Compound  Case  Theory  Remark  Result
OH-terminated m-ZrO$_2$($\bar{1}$11) (4.5 bridging OH nm⁻²)  N atom (bonded to 2 C and Si, and to Zr of the surface) of intact adsorbed SiH2(NEt2)2, coverage 0.75 per nm²  r2SCAN+rVV10  a bond of the surface opens  min. N-C bond distance 1.48 Å; maximum bond distance r$_{max}$(N–C) 1.49 Å; N-Si bond distance 1.80 Å; bond length between adsorbate N and surface Zr 2.58 Å; Δz above the uppermost heavy atom of the adsorbate-free surface 1.0 Å
hexagonal La$_2$O$_3$(0001) hydroxylated to 10.0 OH groups/nm²  N atom (in C12H29N3Ta; bonded to 2 C and Ta; one of 2 alike) of the adsorbed product of the step O-H* + Ta(NtBu)(NEt2)3 → O-Ta(NtBu)(NEt2)2* + HNEt2, coverage 0.83 per nm²  r2SCAN+rVV10  one of several forms of this termination; the surface is metastable, as it has a lower form; the product may have lower forms  min. N-C bond distance 1.45 Å; maximum bond distance r$_{max}$(N–C) 1.46 Å; N-Ta bond distance 2.04 Å; Δz above the uppermost heavy atom of the adsorbate-free surface 2.6 Å